Formula  Symmetry  Functional  Cell volume per atom [Å3/atom]
hexagonal BaPd  P63/mmc, no. 194  r2SCAN  31.1